Simulation summary

According to a mean-field microkinetic model on rev-vdW-DF2 (worse than guessing on published processes), the Mo(N(CH3)2)4/Si2H6 thermal ALD process for Mo on Mo(110) (doses: 10 Pa for 2 s then 100 Pa for 10 s, with 5 s purges) (remark: this model missed its lab check; the model has no sink for the precursor's carbon, so any that stays limits growth; saturation is unsure, as dense layers rebuild the surface; no growth of Mo, with solid Si3N4 favoured; that may be false, as this functional puts deposition too far uphill) has a net growth per cycle (GPC) of Mo at 300 °C of 0.00 atoms/nm² and a net growth per cycle (GPC) of Mo at 400 °C of 0.00 atoms/nm².